DFT results

Q: What does DD-PBE0 on HSE06 geometries give for Ga on Al's site next to Ti on Al's site in wurtzite AlN (space group P63mc) (charge 0, spin 1/2, about C1 symmetry, nucleus: Al with 4 N at 1.86 to 1.90 Å, 3.17 Å from the atom with the most spin)?
A: The quadrupole coupling eQVzz/h of ²⁷Al is 1.92 MHz and the net spin on the atom (in its Voronoi cell) is 0.005 electrons.

Q: What does HSE06 give for Mg on Al's site next to N on O's site in alpha-Al2O3 (space group R-3c) (charge 0, spin 1, about C1 symmetry, nucleus: Al with 5 O at 1.84 to 1.97 Å and 1 N at 1.91 Å, 1.91 Å from the atom with the most spin)?
A: The quadrupole coupling eQVzz/h of ²⁷Al is -3.97 MHz, the field-gradient asymmetry η is 0.32, the net spin on the atom (in its Voronoi cell) is -0.003 electrons, the net s spin on the atom (in its PAW sphere) is -0.005 electrons, the net p spin on the atom (in its PAW sphere) is -0.006 electrons and the net d spin on the atom (in its PAW sphere) is 0.002 electrons.